[r2SCAN+rVV10, quasi-harmonic to first order] orthorhombic InAlN₂ in Pna2₁: αV/3 at room temperature (r2SCAN) = 3.5 ppm/°C, r²SCAN mean coefficient of linear thermal expansion (CLTE) between 300 and 1000 K = 5.1 ppm/°C, mode-averaged Grüneisen parameter at room temperature calculated with the r²SCAN functional = 0.81, r2SCAN thermal pressure coefficient at room temperature = 1.82 MPa/K
[r2SCAN, quasi-harmonic to first order] hexagonal Ho₅Al₄ in P6₃/mcm: αV/3 at room temperature (r2SCAN) = 12.9 ppm/°C, r²SCAN mean coefficient of linear thermal expansion (CLTE) between 300 and 1000 K = 13.4 ppm/°C, mode-averaged Grüneisen parameter at room temperature calculated with the r²SCAN functional = 1.39, r2SCAN thermal pressure coefficient at room temperature = 2.28 MPa/K
[r2SCAN, quasi-harmonic to first order] tetragonal TiIrSbO₆ in P4₂nm: αV/3 at room temperature (r2SCAN) = 3.4 ppm/°C, r²SCAN mean coefficient of linear thermal expansion (CLTE) between 300 and 1000 K = 4.7 ppm/°C, mode-averaged Grüneisen parameter at room temperature calculated with the r²SCAN functional = 0.85, r2SCAN thermal pressure coefficient at room temperature = 2.32 MPa/K
[r2SCAN, quasi-harmonic to first order] Ca5Ga6O14 in Cmc21: αV/3 at room temperature (r2SCAN) = 6.5 ppm/°C, r²SCAN mean coefficient of linear thermal expansion (CLTE) between 300 and 1000 K = 7.9 ppm/°C, mode-averaged Grüneisen parameter at room temperature calculated with the r²SCAN functional = 0.86, r2SCAN thermal pressure coefficient at room temperature = 2.03 MPa/K
[r2SCAN, quasi-harmonic to first order] orthorhombic Ti₅B₆ in Cmmm: αV/3 at room temperature (r2SCAN) = 5.8 ppm/°C, r²SCAN mean coefficient of linear thermal expansion (CLTE) between 300 and 1000 K = 7.5 ppm/°C, mode-averaged Grüneisen parameter at room temperature calculated with the r²SCAN functional = 1.34, r2SCAN thermal pressure coefficient at room temperature = 3.79 MPa/K
[r2SCAN, quasi-harmonic to first order] Na₃Li₃Fe₂F₁₂ fluoride garnet: αV/3 at room temperature (r2SCAN) = 29.0 ppm/°C, mode-averaged Grüneisen parameter at room temperature calculated with the r²SCAN functional = 1.31, r2SCAN thermal pressure coefficient at room temperature = 3.85 MPa/K
[r2SCAN, quasi-harmonic to first order] Be6SiO8 in I-42m: αV/3 at room temperature (r2SCAN) = 4.8 ppm/°C, r²SCAN mean coefficient of linear thermal expansion (CLTE) between 300 and 1000 K = 7.9 ppm/°C, mode-averaged Grüneisen parameter at room temperature calculated with the r²SCAN functional = 0.94, r2SCAN thermal pressure coefficient at room temperature = 2.69 MPa/K
[r2SCAN, quasi-harmonic to first order] monoclinic BaSrLa₄Be₂O₁₀ in P2₁: αV/3 at room temperature (r2SCAN) = 11.7 ppm/°C, r²SCAN mean coefficient of linear thermal expansion (CLTE) between 300 and 1000 K = 13.0 ppm/°C, mode-averaged Grüneisen parameter at room temperature calculated with the r²SCAN functional = 1.76, r2SCAN thermal pressure coefficient at room temperature = 4.26 MPa/K